Calculated properties

Calculations on BiYCd₂O₄Br₂ in Pm with GGA-PBEsol (remark: doubtful) yield an electron effective mass of 1.07 m_e.
Calculations on a two-dimensional (2D) nanosheet of WSSe in P-3m1 (1-layer-thick film) with r2SCAN+D3(BJ) yield an electron effective mass of 0.33 m_e.
Calculations on ordered Cd₀.₂₅Zn₀.₇₅Se₀.₂₅S₀.₂₅Te₀.₅ in Cm with PBE+D3 yield an electron effective mass of 0.10 m_e.
Calculations on Al₃AsP₂ in Cmc2₁ with r2SCAN+D3(BJ)-ATM (remark: doubtful) yield an electron effective mass of 0.32 m_e.